Calculated properties

At the HSE06 on r2SCAN+rVV10 geometries level, monoclinic (P21/c) ZrO2 with Er on 6.25% of the cation sites and compensating vacancies on 1.56% of the O sites (clamped to the polar phase's (001) plane at 0% biaxial strain, in its own lowest orientation, one quasi-random Zr30Er2O63 cell) (remark: not checked against measurements) shows a film energy relative to the polar orthorhombic phase (Pca2_1) film of -44.6 meV per formula unit.

At the ωB97M-V/SMD//B3LYP-D4 with 12 explicit outer waters level, the [WOCl(OH)₃(H₂O)]⁻ + H⁺ + e⁻ ⇌ [WCl(OH)₄(H₂O)]⁻ couple in water (remark: the method's mean absolute error on like measurements is 0.19 V) shows a standard redox potential (vs. SHE) of -0.69 V.

At the harmonic transition-state theory on RPBE//rev-vdW-DF2 level, the conversion of adsorbed HCOOH to adsorbed COOH plus adsorbed hydrogen on Ir(111) covered beforehand by 1.9 hfac per nm² (1.61 nm² cell, hfac: hexafluoroacetylacetonate) shows a log10 of the reverse rate coefficient in s⁻¹ per surface site at 300 °C, for unit coverages of the reacting species of 5.3.

At the r2SCAN+rVV10 level, Pca2₁ ZrO₂ with 6.25% Sn on the cation sites ((001) film biaxially strained by 0%, one Zr₃₀Sn₂O₆₄ SQS, P reversal in 32 f.u., lowest path found, path unconstrained) (remark: not checked against measurements) shows a polarization reversal barrier of 35.0 meV per formula unit.

According to optB88-vdW//rev-vdW-DF2, the reaction CH3CH2I* → C2H5* + I* on Ru(0001) precovered with 5.9 CH3 per nm² (1.02 nm² cell) (remark: not checked against measurements) has a reaction energy with each species adsorbed separately of -1.64 eV.

According to harmonic transition-state theory on rev-vdW-DF2, the reaction Co(acac)2* + H* → Co(acac)* + Hacac* on Si-terminated CoSi2(111) precovered with 8.1 H per nm² (1.49 nm² cell, Hacac: acetylacetone (enol), acac: acetylacetonate) (remark: this method missed its lab check on clean surfaces' barriers; the layer has a lower arrangement that the search missed; the barrier may be too high, as the path starts above the reactants' lowest state; DFT didn't follow the whole path; may be too fast, as any rise to the separated fragments isn't counted) has a base-10 logarithm of the per-site forward rate constant in s⁻¹ at 200 °C and unit coverages of 2.2, a base-10 logarithm of the per-site forward rate constant in s⁻¹ at 300 °C and unit coverages of 4.4 and a base-10 logarithm of the per-site forward rate constant in s⁻¹ at 400 °C and unit coverages of 6.0.

According to HSE06 (partly with r2SCAN force constants) + T-matrix and Boltzmann transport, Ptᵢ in wurtzite AlN (P6₃mc, no. 186) (direction-averaged value for charge-neutral defects) (remark: the same calculation in r2SCAN missed its lab check; rough, as it's largely extrapolated to long waves) has a kL (300 K, defect conc. 1e21 cm⁻³) of 16.8 W/m·K.

According to r2SCAN, an O atom (bonded to 3 In and 1 Ga; 2.26 Å from the defect) at interstitial H (charge -1; as a hydroxyl; nearest metals Zn at 2.5 Å, In at 2.6 Å, In at 2.7 Å, In at 2.7 Å and In at 2.7 Å) in amorphous InGaZnO₄ quenched at 3 K/ps (remark: not checked against measurements; a learned potential made the glass; metals trap two of the electrons, and in HSE06 such forms are almost never as stable as charge +1; includes a lasting rearrangement of the glass; without the cell's charged background, about 0.2 eV higher per unit of positive charge; with the core hole its sign may differ) has a ΔEB(O 1s, initial state) with respect to the pristine-film O average of 0.32 eV and an O 1s BE shift (initial state only, same atom, defective minus pristine) of -0.06 eV.

According to B3LYP-D4/C-PCM with no outer waters, [Cd(HSO₄)(H₂O)₅]⁺ dissolved in water (octahedral, singlet, ligand bound by 1 sulfuryl O, protonated at sulfuryl O; ligand, in any protonation state: sulfate) has an O–H bond length for the most positively charged H of 0.973 Å, a zero-point energy of 393.9 kJ/mol and a Cd coordination number of 6.

At the HSE06-D3(BJ)//r2SCAN+rVV10 level, the reaction SiH3* + H* → SiH4(g) (recombinative desorption) at two neighbouring top atoms (N-SiH3 and N-H) on GaN(0001̄) surface with spectator H adatoms away from the reaction site (75% H coverage of the top-layer atoms, lateral cell area 1.05 nm²) (remark: not checked against measurements) shows an E_rxn to fully separated products of 5.66 eV.

At the HSE06 level, a near-interface V_In in a pseudomorphic In₀.₅Ga₀.₅As/InP(001) heterostructure (depth 6.7 Å in InP from interface 1, 4 P nearest neighbours) (remark: one site in one model; one charge is only metastable; the defect moves or rebonds away from this site; this method missed its lab check; includes rebonding) shows a ΔQ (+3/+1) of 25.8 amu^½ Å.

At the r2SCAN ΔSCF level, N on O's site next to Y on Hf's site in HfZrO4 (Pc) (polar orthorhombic phase, Hf and Zr in alternate (001) planes, charge 0, on the O site with 2 Zr at 2.04 to 2.16 Å and 1 Hf at 2.13 Å, atom: Zr with 6 O at 2.06 to 2.25 Å and 1 N at 2.15 Å, 2.2 Å from the defect) (remark: such values missed their lab check, which had only other elements) shows a Zr 3d binding energy shift with respect to the pristine bulk of -0.34 eV, a Zr 3d BE shift due to initial-state effects, relative to the perfect lattice of -0.30 eV and a final-state relaxation contribution to the Zr 3d BE shift from the perfect-lattice value of -0.04 eV.

At the B3LYP-D4/C-PCM level, the aqueous-phase TS2 for Si-N bond dissociation of the silicon nitride cluster Si(OH)₂F-NHSiH₃ by OH⁻ accompanied by N(CH₃)₄⁺ (3 further explicit waters, etchant at 1 mol/L, its parts already together, associative path; at this point: H transfer) shows a Si–N_LG distance (LG: leaving group) of 1.910 Å and a modulus of the imaginary frequency ωi of 1032 1/cm.

At the r2SCAN level, Ca_Ag in Ag (Fm3̄m, no. 225) (remark: not checked against measurements) shows a solution energy of Ca relative to bulk Ca of -0.45 eV.

According to r2SCAN, an O atom (bonded to 1 In, 1 Ga and 1 Zn; 3.35 Å from the defect) at an O vacancy holding two H (charge +2; as one H on metal and a hydroxyl; the missing O was bonded to 3 In and 1 Zn; nearest metals In at 2.2 Å, In at 2.4 Å, Zn at 2.5 Å, In at 3.1 Å and In at 3.2 Å) in amorphous InGaZnO_x (In/Ga/Zn molar ratio 1/3/6) (remark: not checked against measurements; a learned potential made the glass; without the cell's charged background, about 0.2 eV higher per unit of positive charge; with the core hole its sign may differ) has a ΔEB(O 1s, initial state) with respect to the pristine-film O average of 0.18 eV and an O 1s BE shift (initial state only, same atom, defective minus pristine) of -0.06 eV.

According to r2SCAN with semicore states, an In atom (bonded to 6 O at 2.06 to 2.45 Å) in amorphous InGaZnO_x (In/Ga/Zn molar ratio 1/4/1) (quenched structure 7, no defects) (remark: such values missed their lab check, which had only other elements; a learned potential made the glass) has a ¹¹⁵In C_Q of 272 MHz.

At the optB88-vdW//rev-vdW-DF2 level, Al(Me-amd)(C₂H₅) on the Al/Ru-terminated RuAl(110) surface (Me-amd: N,N'-dimethylacetamidinate) (remark: the same calculation in rev-vdW-DF2 missed its lab check) shows a formation energy ΔEf with respect to solid aluminum and gaseous CH₄, NH₃ and H₂ of 2.31 eV.

According to HSE06, an interfacial Si dangling bond with two Si and one Ge neighbours at SiO₂ on Si₀.₇₅Ge₀.₂₅(110) coherently strained to Si (0.8 Å into the Si0.75Ge0.25 from interface 2, total charge +1, reaction: Si-H + H on an anion → bare Si + H2) (remark: one path at one site in one model; the H2 is bound to the site; this method missed its lab check) has a saddle-point energy referenced to the lone neutral dangling bond, a free H₂ molecule and a hole at the Si₀.₇₅Ge₀.₂₅ VBM of 0.32 eV and a ΔE of the final state (reference: dangling bond alone at q = 0, free H₂, one hole at the Si₀.₇₅Ge₀.₂₅ VBM) of 0.12 eV.

According to HSE06 on r2SCAN geometries, an O atom (bonded to 1 In, 1 Ga and 1 Zn; 3.33 Å from the defect) at an O vacancy (charge 0; the missing O was bonded to 1 In and 2 Ga; nearest metals Ga at 1.5 Å, Ga at 1.8 Å, In at 2.9 Å, In at 2.9 Å and Zn at 3.2 Å) in amorphous InGaZnO_x (In/Ga/Zn molar ratio 1/2/1) (remark: such values missed their lab check; a learned potential made the glass) has a NQCC C_Q for ¹⁷O of 5.39 MHz.

At the r2SCAN level, a Zn atom (with a share of the trapped electrons; neighbours O at 1.94, 1.97 and 2.12 Å; nearest metal In at 2.64 Å; 4.17 Å from the defect) at interstitial H (charge -1; as a hydroxyl; nearest metals Zn at 2.2 Å, Zn at 2.4 Å, Zn at 2.5 Å, In at 2.7 Å and In at 2.7 Å) in amorphous In-Zn oxide (In:Zn = 1:2) (remark: such values missed their lab check; a learned potential made the glass; metals trap two of the electrons, and in HSE06 such forms are almost never as stable as charge +1; includes a lasting rearrangement of the glass) shows a QCC C_Q for Zn-67 of 21.9 MHz and an EFG asymmetry parameter η of 0.43.

At the r2SCAN+rVV10 level, single V atom on free-standing ML 1T-TiS₂ with a top-bottom S vacancy pair at the shortest possible separation (remark: not checked against measurements; the empty opening is metastable; assumes that the spin changes freely; a lower state that displaces an atom of the sheet isn't counted) shows a through-sheet diffusion barrier from the deepest site of 1.24 eV.

At the optB86b-vdW on r2SCAN geometries level, zinc impurity atoms dissolved in TaN (P6̄m2, no. 187) (chemical potentials bounded by the elemental phases or spontaneous vacancy formation, competing compounds not considered) (remark: the same calculation in r2SCAN missed its lab check; may not be converged with the cell's size; this route is in doubt) shows a Ta-rich equilibrium activation enthalpy of diffusion via V_N, with its most stable site as the zero of energy of 7.43 eV and an activation energy for N-vacancy-mediated diffusion at equilibrium under N-rich conditions, referenced to the most stable site of 15.43 eV.

At the rev-vdW-DF2 level, an ordered monolayer of the phosphonic acid C11H23O3P (R-PO(OH)2 → RPO3H* + H*, R = undec-10-enyl, H* on a surface anion) on adsorbate-free monoclinic HfO₂(001) surface (packing density 2.53 molecules/nm², 2 per supercell) (remark: not checked against measurements; the surface may rebuild to a lower form; protons moved, so the layer isn't quite the equation's product; includes a rearrangement of the surface) shows an average reaction energy per adsorbate (uncoated surface and gas as reference, negative = favourable) of -4.45 eV and a grafting energy per unit area from the vapour onto the ungrafted surface (negative = favourable) of -11.3 eV/nm².

According to r2SCAN+rVV10, one Cl2 molecule in a-GeS₂ (at one cell's bottleneck, in a ring of 9 Ge and 9 S atoms, centred 2.16 Å from the nearest atom of the undisturbed glass, closest contact Cl to S 3.08 Å, at the transition state) (remark: a learned potential made the glass; for the intact gas, which may also react with the glass; one of the path's saddles is unconfirmed, so the barrier may be too low) has a QTAIM charge of the molecule of -0.05 e, a separation of the bonded atoms in the molecule of 1.988 Å, a max. atomic displ. (host atoms) of 0.91 Å and a glass deformation energy E_def of 0.44 eV.

At the RPBE level, N grain-boundary diffusion in fcc Au along the Σ5 (210)[001] symmetric tilt boundary (remark: the same calculation in r2SCAN missed its lab check) shows an energy of substitutional N relative to the lowest-energy N configuration there of 0.07 eV and an interstitial nitrogen energy relative to the most stable nitrogen state there of 0.00 eV.

According to PBEsol on HSE06 geometries, Niᵢ in α-Al₂O₃ (charge +3, spin 1/2, about Ci symmetry, nucleus: Ni with 6 O at 1.85 to 1.98 Å and 2 Al at 2.27 to 2.28 Å, part of the defect and with the most spin) has a spin-up minus spin-down electron count in the atom's Voronoi cell of 0.674 electrons.

According to PBEsol on r2SCAN geometries, Sn migration by the vacancy mechanism in TaC (Fm-3m) (on Ta's site, paired with a vacancy of Ta) (remark: the same calculation in r2SCAN missed its lab check) has an extrinsic diffusion activation energy (fixed vacancy concentration) of 5.31 eV.

At the r2SCAN-D4//ωB97X-D3(BJ) level, the gas-phase dissociative ionization e⁻ + MnCp(CO)(PF3) → MnCp(CO)⁺ + PF3 + 2 e⁻ (remark: not checked against measurements; a ground state's spin is unsure) shows a minimum energy thermochemically required for the reaction at 0 K of 7.83 eV.

According to DD-PBE0 on HSE06 geometries, Au_C in C (Fd3̄m, no. 227) (charge +1, spin 1, about C3v symmetry, nucleus: C with 4 C at 1.49 to 1.57 Å, 2.6 Å from the atom with the most spin, mean of 6 alike) has an A_iso(¹³C) of -5.09 MHz, a ¹³C anisotropic hyperfine parameter b (A∥ = a + 2b) of 0.84 MHz and a spin-up minus spin-down electron count in the atom's Voronoi cell of 0.013 electrons.

At the r2SCAN level, a Si-centred dangling bond with C₃ back-bonds near the nitrogen-incorporated SiO₂/4H-SiC polar-face interfaces (0.7 Å into the 4H-SiC from interface 1, the Si face, (0001), of 4H-SiC against nitrided SiO2, total charge 0, reaction: Si-H + HCl → Si-Cl + H2) (remark: one path at one site in one model; not checked against measurements) shows an Ea,fwd of 1.09 eV.

At the rev-vdW-DF2 with spin-orbit coupling level, SnSSe(S-Sn-Se)/HfSe₂ in AbC AbC stacking, SnSSe on top and its atoms listed from the bottom (stacking sequence read from the bottom up, capital letters denote anions, lattice-matched by strain) (remark: not checked against measurements; rough, as the gap is nearly or fully closed) shows an energy of the valence band top at the Gamma point measured from the vacuum level above of -5.351 eV, a layer 1 character of the valence-band maximum (bottom layer = 1) of 100 %, a layer 2 character of the valence-band maximum (bottom layer = 1) of 0.00 %, an E_CBM at M w.r.t. the vacuum above the top surface of -5.309 eV, a fraction of the CBM probability density in layer 1 from the bottom of 23 % and a fraction of the CBM probability density in layer 2 from the bottom of 77 %.

At the G0W0@ωB97X-D3(BJ)//ωB97X-D3(BJ) level, gaseous TiCl3(dmae) (name: trichloro(2-dimethylaminoethoxo)titanium) (remark: not checked against measurements) shows a vertical ionization energy from occupied level 19 (counted from the HOMO, degenerate levels as one) of 22.0 eV, a vertical ionization energy from occupied level 20 (counted from the HOMO, degenerate levels as one) of 23.8 eV, a vertical ionization energy from occupied level 21 (counted from the HOMO, degenerate levels as one) of 23.8 eV, a vertical ionization energy from occupied level 22 (counted from the HOMO, degenerate levels as one) of 24.2 eV, a vertical ionization energy from occupied level 23 (counted from the HOMO, degenerate levels as one) of 24.4 eV and a vertical ionization energy from occupied level 24 (counted from the HOMO, degenerate levels as one) of 24.4 eV.